When interstitial Cl in Rh [Fm-3m, cubic] is calculated with LAK + defect scattering theory, the residual resistivity in the dilute limit is 4.64 μΩ cm per at.%.